Computed values

## Ru2CuAl (P4/mmm), on the lattice of Pt2CuAl
DFT (r2SCAN) results
density of states within about 0.2 eV of the Fermi energy: 0.999 states/eV per atom
average vF: 3.549 10⁵ m/s

## Y2C electride, +4.5% [11-20]/[1-100] shear strain
hybrid DFT (HSE06) results
density of states within about 0.2 eV of the Fermi energy: 0.553 states/eV per atom
average vF: 2.396 10⁵ m/s
strain energy Es: 8.513 meV/atom
σ_shear: 2.619 GPa

## cubic La6Ga2NO (No. 225)
r²SCAN-L results
remark: doubtful
density of states within about 0.2 eV of the Fermi energy: 0.497 states/eV per atom

## cubic Pt6AgSb (No. 225), same cell size and shape as Pt6CuSb
DFT-PBEsol results
density of states within about 0.2 eV of the Fermi energy: 0.710 states/eV per atom

## tetragonal Zr2Cu2Ag2InAl (No. 115)
DFT (r2SCAN) results
density of states within about 0.2 eV of the Fermi energy: 0.336 states/eV per atom

## trigonal ZrMoNbN3 (No. 156)
DFT-PBEsol results
density of states within about 0.2 eV of the Fermi energy: 0.500 states/eV per atom
shear modulus (VRH average): 118.5 GPa
Hill Young's modulus EH: 316.1 GPa
C11: 470.7 GPa
C12: 217.9 GPa
C13: 261.5 GPa

## rhombohedral LuTaC2 (No. 166)
HSE12 results
density of states within about 0.2 eV of the Fermi energy: 0.095 states/eV per atom

## cubic Hf4CF3 (No. 221), same cell size and shape as Hf4CN3
DFT (LDA) results
density of states within about 0.2 eV of the Fermi energy: 0.413 states/eV per atom